Calculated properties

formula & symmetry & system & functional & remark & result \\
\hline
amorphous oxide of In and Ga in the atomic ratio 1:5 & - & Ga atom (with a share of the trapped electrons; neighbours O at 1.95, 1.96, 1.97 and 2.01 Å; nearest metal Ga at 2.50 Å; 1.85 Å from the defect) at an O vacancy (charge 0; the missing O was bonded to 4 Ga; nearest metals Ga at 1.9 Å, Ga at 1.9 Å, Ga at 2.4 Å, Ga at 2.8 Å and Ga at 3.1 Å) & DFT-r2SCAN & a learned potential made the glass; includes a lasting rearrangement of the glass & sphere-projected s population difference for the same atom (defective minus defect-free) 0.07 \\
pristine (110) facet of Nb & - & ordered monolayer of the carboxylic acid C7H6O2 (R-COOH → RCOO* + ½ H2, R = phenyl), 5.21 molecules per nm², 2 per cell & BEEF-vdW on rev-vdW-DF2 geometries & not checked against measurements & substrate workfunction (WF) before SAM deposition 4.68 eV \\
ruthenium oxide & P42/mnm & B_i migration, in the fastest direction, along [001], under 1 bar each of B2H6 and H2, as if the solution stayed dilute and no compound formed & r2SCAN + harmonic transition-state theory & not checked against measurements; run without spin, though r2SCAN would give the crystal moments; beyond the dilute limit, so only a formal value & log₁₀ of the permeability Φ (atoms m⁻¹ s⁻¹) at 100 °C 37.9; log₁₀ of the permeability Φ (atoms m⁻¹ s⁻¹) at 400 °C 33.3; log₁₀ of the permeability Φ (atoms m⁻¹ s⁻¹) at 800 °C 31.3 \\
rutile germanium oxide & P42/mnm & Cr atom occupying a Ge lattice site (Cr_Ge), charge 0, spin 1, about D2h symmetry, nucleus: Ge with 6 O at 1.88 to 1.92 Å, 3.43 Å from the atom with the most spin, mean of 4 alike & r2SCAN on HSE06 geometries & the isotropic part lacks core polarization & a_iso(⁷³Ge) -2.09 MHz; uniaxial part (A∥ − A_iso)/2 of the Ge-73 hyperfine tensor -0.13 MHz \\
a-InGaZnO4 terminated by OH at an areal density of 6.9 nm⁻² & - & band of the Ga-O stretch of OH bonded to Ga (one mode per cell) at the reacting site before the step O-H* + O-SiH3* → (O)2SiH2* + H2 (earlier: SiH3(NiPr2) binds at O-H and loses NiPr2 as HNiPr2), 1.2 nm² cell & r2SCAN+rVV10 & one small patch, and a learned potential made the glass & average length of the stretching bonds 1.821 Å; Cartesian force constant of the bonded pair projected onto the bond axis 16.7 eV/Å² \\
SiH2(NEt2)2 adsorbed on hydroxylated β-Ga2O3(010), with 5.8 terminal OH and 5.8 bridging OH per nm² & - & coverage 0.49 per nm², intact & HSE06-D3//r2SCAN+rVV10 & not checked against measurements; at best metastable, as a reacted form is lower in r2SCAN+rVV10 & energy of adsorption, negative when adsorption is favorable -1.08 eV \\
chlorinated monoclinic HfO2(-111) surface at a Cl coverage of 9.2 nm⁻² & - & ligand transfer Cl* + Zn(CH3)2 → CH3* + ZnCl(CH3), which hands CH3 to a top Hf atom (originally bonded to 4 O and 3 Cl), 1.31 nm² cell & r2SCAN+rVV10 & this method missed its lab check on barriers; includes the strain of a crowded layer & barrier height measured from the adsorbed state 0.92 eV; energy of the TS referenced to the separated reactants 0.53 eV \\
reaction Al(EtCp)(CH3)2* → Al(CH3)2* + (EtCp)* on Al-terminated NiAl(100) & - & - & r2SCAN+rVV10//rev-vdW-DF2 & the same calculation in rev-vdW-DF2 missed its lab check; no saddle, as the path falls straight to the products & E_max(proposed path) − E(gas-phase reactant) -2.89 eV \\
In-substituted C54-TiSi2(131) (one Ti site, 4.6 Å below the Si/Ti-terminated surface) & - & axes a < b < c & r2SCAN+rVV10 on rescaled rev-vdW-DF2 geometries & the same calculation in rev-vdW-DF2 missed its lab check on pure metals & E_form(In_Ti) with respect to InH3(g) − 3/2 H2(g) and solid Ti 1.87 eV \\
pyridine adsorbed on bare Si(111), with adatoms and rest atoms (2×2) & - & coverage 0.65 per nm², intact & r2SCAN+rVV10 & - & vacuum-level change caused by the adsorbate -0.37 eV \\
pristine copper (111) substrate & - & O atom (bonded to C and Si, and to Cu of the surface) of intact adsorbed SiPh(OMe)3, coverage 0.67 per nm² & r2SCAN on r2SCAN+rVV10 geometries & - & net Bader charge of the oxygen atom in the ground state -1.40 e; Bader charge of O with the core hole (hole charge included) -0.82 e; extra electrons in the adsorbate's Bader volumes with the core hole relative to the ground state (overestimate of charge transfer) 0.41 \\
rutile TiO2 with 1 B for Ti and 1 F for O in 16 formula units & - & lowest arrangement found, stress-free, space group P1, the ideal rutile cell's axes a ≤ b & PBEsol on r2SCAN+rVV10 geometries & this method missed its lab check; the rutile cell can't hold a distortion that may lower it & ε_∞,aa 6.70; ion-clamped dielectric constant along b 6.74; electronic (ion-clamped) permittivity along c 7.96 \\
amorphous oxide of In and Ga in the atomic ratio 1:2 & - & O atom (bonded to 1 In and 2 Ga at 1.84 to 2.17 Å), defect-free, quenched sample 6 & LAK on r2SCAN geometries & such values missed their lab check; a learned potential made the glass & ¹⁷O QCC (C_Q) -5.22 MHz \\
tetragonal P42/nmc HfO2 with Sn substituting 6.25% of the cations & - & clamped to the polar phase's (111) plane at 0% biaxial strain, in its own lowest orientation, one quasi-random Hf30Sn2O64 cell & DFT-PBEsol & the same calculation in r2SCAN+rVV10 missed its lab check & relative energy with respect to the ferroelectric Pca2_1 film 66.9 meV per formula unit \\
an O vacancy near the interface of amorphous HfO2 on monolayer MoS2 & - & 2.2 Å into the amorphous HfO2 from interface 2, at a site bonded to 3 Hf & TASK & one site in one model; shallow levels aren't counted; a lower structure may be missing & stable charge state across the band gap of monolayer MoS2 2 e \\
CuAu-I ordered As2GaIn & P-4m2 & Si–vacancy complex (Si_In–Va_In), In and Ga in alternate (001) planes (the real alloy is mostly random), charge -2, atom: As with 1 Si at 2.39 Å and 2 Ga at 2.51 to 2.52 Å, 2.4 Å from the defect & PBEsol ΔSCF on r2SCAN geometries & such values missed their lab check; one k-point can split like atoms by about 0.3 eV & As 3d core-level shift (CLS) referenced to the ideal bulk crystal -0.47 eV \\